DFT results

WZ aluminum arsenide(10-10) surface, film thickness 10.5 Å
functional: HSE06@PBE
ionization potential: 5.74 eV
experiment: AlAs (F-43m): ionisation energy = 6 eV

Ge3C5 (space group P-43m, cubic)
functional: PBEsol
electron effective mass: 0.34 m_e

LaIn3 intermetallic (space group Pm-3m, cubic)
functional: PBE
density of states within about 0.2 eV of the Fermi level: 0.528 states/eV per atom

WMoS4 (tungsten molybdenum sulfide) (space group P-6m2, hexagonal), N-on-S substitution (NS) (next to 3 W), substituted fraction x = 1/16
functional: PBE
remark: doubtful: it includes the strain energy of another functional's geometry
substitution energy: 1.39 eV